Simulation summary

Within PBEsol, MnAlSn (I4mm, no. 107) is found to have a density of 7.369 g/cm³, a mean distance to the nearest neighbour of 2.599 Å, a lattice constant a of 3.230 Å, a lattice constant c of 8.666 Å and a mean distance from the Sn site to its 14 nearest neighbours of 2.904 Å.

Zr$_{4}$Ag (I4/mmm, no. 139) was studied in r2SCAN, where its resistivity times mean free path, ρλ (along c) equals 24.16 10⁻¹⁶ Ω m².

ZrNbMo (I4mm, no. 107) was studied in MACE-MPA-0 (machine-learned potential), where its shear modulus (Hill average) equals 29.13 GPa, its Young's modulus (Hill average) equals 82.07 GPa, its elastic constant C11 equals 256.8 GPa, its elastic constant C12 equals 80.02 GPa, its elastic constant C13 equals 102.1 GPa and its elastic constant C33 equals 272.8 GPa.

Within TPSS, Pb5CdS5Se (P3m1) (+2% uniaxial strain along [0001]) is found to have a calculated band gap of 0.55 eV.